an O vacancy with added Cl near the interface of amorphous Al2O3 on bixbyite In2O3(001), 1.9 Å into the amorphous Al2O3 from interface 1 by r2SCAN (remark: one site in one model; includes a wider rearrangement of the stack; a lower structure may be missing; not checked against measurements) -> ΔE_rxn of passivation at EF = (Ec + Ev)/2 of bixbyite In₂O₃ (reference: Cl₂ molecules, negative = exothermic) 0.27 eV, passivation reaction energy (negative if exothermic) from HCl, releasing 1/2 H2 (Fermi level at mid-gap of bixbyite In2O3) 1.23 eV
Ga dangling bond (backed by three N) with added Cl near the interface of Al2SiO5 on GaN(0001), 0.8 Å deep in GaN, interface 1, Ga-face (0001) GaN/Al₂SiO₅ by r2SCAN (remark: one site in one model; the site was built around H, so may be tight; a lower structure may be missing; the passivant also bonds to other atoms; not checked against measurements) -> reaction energy ΔE of passivation by atom exchange with Cl₂ molecules, for a Fermi level in the middle of the GaN band gap (ΔE < 0 if exothermic) -0.20 eV, passivation reaction energy (negative if exothermic) from HCl, releasing 1/2 H2 (Fermi level at mid-gap of GaN) 0.77 eV
As dangling bond (backed by one As, one Ga and one In) with added Cl near the interface of Al2O3 on As-terminated In0.5Ga0.5As(001), 0.9 Å inside the In₀.₅Ga₀.₅As from interface 1, where its top As-terminated (001) surface meets Al₂O₃ by r2SCAN (remark: one site in one model; the site was built around H, so may be tight; a lower structure may be missing; the passivant doesn't stay bonded at the defect; the defect moves or rebonds away from this site; not checked against measurements) -> reaction energy ΔE of passivation by atom exchange with Cl₂ molecules, for a Fermi level in the middle of the In₀.₅Ga₀.₅As band gap (ΔE < 0 if exothermic) -1.93 eV, passivation reaction energy (negative if exothermic) from HCl, releasing 1/2 H2 (Fermi level at mid-gap of In0.5Ga0.5As) -0.96 eV
O vacancy with 2 Cl added, near the interface between amorphous SiO₂ and the amorphous InGaZnO₄ beneath it (model 2), 1.2 Å from interface 1 on the amorphous InGaZnO₄ side by HISS (remark: one site in one model; the defect moves or rebonds away from this site; a nearby site is lower; a lower structure may be missing; includes a wider rearrangement of the stack; not checked against measurements) -> defect passivation energy, Cl₂ molecule reference, mid-gap Fermi level of amorphous InGaZnO₄ (negative = energy released) 0.09 eV, ΔE_rxn for passivation from 2 HCl releasing H₂ (exothermic negative), at mid-gap EF of amorphous InGaZnO₄ 2.13 eV
Si dangling bond (backed by two Si and one O) with added Cl near the interface of La-doped HfO2/SiO2 on Si(001), d = 0.4 Å into Si, interface 4: lower Si(001)/SiO₂ by HISS (remark: one site in one model; the site was built around H, so may be tight; a lower structure may be missing; not checked against measurements) -> defect passivation energy with chemical potentials set by Cl₂ molecules (Fermi energy at Si midgap, negative if exothermic) -3.19 eV, energy of the passivation reaction consuming HCl and liberating 1/2 H₂, for a Fermi level in the middle of the Si gap (negative values exothermic) -2.17 eV
Si dangling bond (backed by two N and one O) with added Cl near the interface of Si4O5N2 on Si(001), 1.9 Å from interface 1 on the amorphous Si₄O₅N₂ side by r2SCAN (remark: one site in one model; the site was built around H, so may be tight; a lower structure may be missing; not checked against measurements) -> defect passivation energy with chemical potentials set by Cl₂ molecules (Fermi energy at Si midgap, negative if exothermic) -2.86 eV, energy of the passivation reaction consuming HCl and liberating 1/2 H₂, for a Fermi level in the middle of the Si gap (negative values exothermic) -1.89 eV
Cl-decorated O vacancy near the interface of amorphous Al₂O₃ on amorphous InGaZnO₄, 5.1 Å from interface 1 on the amorphous Al₂O₃ side by HISS (remark: one site in one model; a nearby site is lower; a lower state of another sort isn't counted; a lower structure may be missing; not checked against measurements) -> defect passivation energy, Cl₂ molecule reference, mid-gap Fermi level of amorphous InGaZnO₄ (negative = energy released) -0.48 eV, E_reaction (passivation by HCl, −1/2 H₂) at EF = E_midgap of a-InGaZnO₄, negative for exothermic 0.54 eV
Si dangling bond with three O neighbors and an added Cl atom near the polar 4H-SiC/SiO₂ interface, d = 4.6 Å into a-SiO₂ from interface 1, 4H-SiC(0001) Si face / a-SiO₂ by HSE06 (remark: one site in one model; the site was built around H, so may be tight; a lower structure may be missing; not checked against measurements) -> passivation reaction energy referenced to Cl₂ molecules, with the Fermi level at midgap of 4H-SiC (negative = exothermic) -2.84 eV, passivation reaction energy (negative if exothermic) from HCl, releasing 1/2 H2 (Fermi level at mid-gap of 4H-SiC) -1.86 eV
Ge_3≡Ge• + Cl near the HfO₂/Ge(001) interface, d = 0.6 Å into Ge, interface 2: lower Ge(001)/HfO₂ by r2SCAN (remark: one site in one model; the site was built around H, so may be tight; a lower structure may be missing; the passivant also bonds to other atoms; includes a wider rearrangement of the stack; not checked against measurements) -> defect passivation energy with chemical potentials set by Cl₂ molecules (Fermi energy at Ge midgap, negative if exothermic) -2.09 eV, energy of the passivation reaction consuming HCl and liberating 1/2 H₂, for a Fermi level in the middle of the Ge gap (negative values exothermic) -1.12 eV
Cl-decorated O vacancy near the interface of amorphous Al₂O₃ on amorphous InGa₃Zn₂O₈, 0.7 Å from interface 1 on the amorphous Al₂O₃ side by r2SCAN (remark: one site in one model; a lower structure may be missing; not checked against measurements) -> defect passivation energy, Cl₂ molecule reference, mid-gap Fermi level of amorphous InGa₃Zn₂O₈ (negative = energy released) -0.36 eV, E_reaction (passivation by HCl, −1/2 H₂) at EF = E_midgap of a-InGa₃Zn₂O₈, negative for exothermic 0.61 eV
Cl-decorated O vacancy near the interface of amorphous HfO₂ on amorphous InGa₃Zn₂O₈, 0.7 Å from interface 1 on the amorphous InGa₃Zn₂O₈ side by r2SCAN (remark: one site in one model; a nearby site is lower; a lower state of another sort isn't counted; a lower structure may be missing; not checked against measurements) -> defect passivation energy, Cl₂ molecule reference, mid-gap Fermi level of amorphous InGa₃Zn₂O₈ (negative = energy released) -0.41 eV, E_reaction (passivation by HCl, −1/2 H₂) at EF = E_midgap of a-InGa₃Zn₂O₈, negative for exothermic 0.56 eV
Cl-decorated O vacancy near the interface of amorphous HfO₂ on amorphous In₂O₃, 1.0 Å from interface 1 on the amorphous HfO₂ side by HISS (remark: one site in one model; a lower structure may be missing; not checked against measurements) -> defect passivation energy, Cl₂ molecule reference, mid-gap Fermi level of amorphous In₂O₃ (negative = energy released) -1.03 eV, E_reaction (passivation by HCl, −1/2 H₂) at EF = E_midgap of a-In₂O₃, negative for exothermic -0.01 eV
Si dangling bond (backed by two Ge and one O) with added Cl near the interface of HfO2/SiO2 on Si0.75Ge0.25(001) strained to Si, 0.4 Å inside Si₀.₇₅Ge₀.₂₅ from its lower (001) interface with SiO₂ (interface 4) by HISS (remark: one site in one model; the site was built around H, so may be tight; a lower structure may be missing; not checked against measurements) -> reaction energy ΔE of passivation by atom exchange with Cl₂ molecules, for a Fermi level in the middle of the Si₀.₇₅Ge₀.₂₅ band gap (ΔE < 0 if exothermic) -3.20 eV, passivation reaction energy (negative if exothermic) from HCl, releasing 1/2 H2 (Fermi level at mid-gap of Si0.75Ge0.25) -2.18 eV
Si_3≡Si• + Cl near the HfO₂/Si(001) interface, distance from interface 1 0.6 Å, within Si, upper (001) face adjoining HfO₂ by HSE06 (remark: one site in one model; the site was built around H, so may be tight; a lower structure may be missing; not checked against measurements) -> defect passivation energy with chemical potentials set by Cl₂ molecules (Fermi energy at Si midgap, negative if exothermic) -1.73 eV, energy of the passivation reaction consuming HCl and liberating 1/2 H₂, for a Fermi level in the middle of the Si gap (negative values exothermic) -0.75 eV
a Si dangling bond (backed by three O) with added Cl near the interface of SiO2 on Si0.75Ge0.25(110) strained to Si, 4.3 Å into the amorphous SiO2 from interface 2 by r2SCAN (remark: one site in one model; the site was built around H, so may be tight; a lower structure may be missing; not checked against measurements) -> reaction energy ΔE of passivation by atom exchange with Cl₂ molecules, for a Fermi level in the middle of the Si₀.₇₅Ge₀.₂₅ band gap (ΔE < 0 if exothermic) -3.51 eV, passivation reaction energy (negative if exothermic) from HCl, releasing 1/2 H2 (Fermi level at mid-gap of Si0.75Ge0.25) -2.54 eV
Ge dangling bond with two Ge back bonds and one O back bond near the Ge(001)/Al₂O₃ interface after Cl addition, distance from interface 1 0.8 Å, within Ge, upper (001) face adjoining Al₂O₃ by HISS (remark: one site in one model; the site was built around H, so may be tight; a lower structure may be missing; not checked against measurements) -> defect passivation energy with chemical potentials set by Cl₂ molecules (Fermi energy at Ge midgap, negative if exothermic) -1.89 eV, energy of the passivation reaction consuming HCl and liberating 1/2 H₂, for a Fermi level in the middle of the Ge gap (negative values exothermic) -0.87 eV
As dangling bond (backed by two Ga) with added Cl near the interface of Al2O3 on As-terminated GaAs(001), 0.7 Å inside the GaAs from interface 1, where its top As-terminated (001) surface meets Al₂O₃ by HSE06 (remark: one site in one model; the site was built around H, so may be tight; a lower structure may be missing; the passivant doesn't stay bonded at the defect; the defect moves or rebonds away from this site; not checked against measurements) -> reaction energy ΔE of passivation by atom exchange with Cl₂ molecules, for a Fermi level in the middle of the GaAs band gap (ΔE < 0 if exothermic) -2.10 eV, passivation reaction energy (negative if exothermic) from HCl, releasing 1/2 H2 (Fermi level at mid-gap of GaAs) -1.12 eV
a Si dangling bond (backed by two Si and one O) with added Cl near the interface of Al2O3 on Si(001), 0.6 Å into the Si from interface 2, the lower (001) face of Si against Al2O3 by r2SCAN (remark: one site in one model; the site was built around H, so may be tight; a lower structure may be missing; not checked against measurements) -> defect passivation energy with chemical potentials set by Cl₂ molecules (Fermi energy at Si midgap, negative if exothermic) -2.85 eV, energy of the passivation reaction consuming HCl and liberating 1/2 H₂, for a Fermi level in the middle of the Si gap (negative values exothermic) -1.89 eV
Si dangling bond (backed by three O) with added Cl near the interface of SiO2 on Si(110), 4.3 Å from interface 2 on the amorphous SiO₂ side by HISS (remark: one site in one model; the site was built around H, so may be tight; a lower structure may be missing; not checked against measurements) -> defect passivation energy with chemical potentials set by Cl₂ molecules (Fermi energy at Si midgap, negative if exothermic) -3.18 eV, energy of the passivation reaction consuming HCl and liberating 1/2 H₂, for a Fermi level in the middle of the Si gap (negative values exothermic) -2.16 eV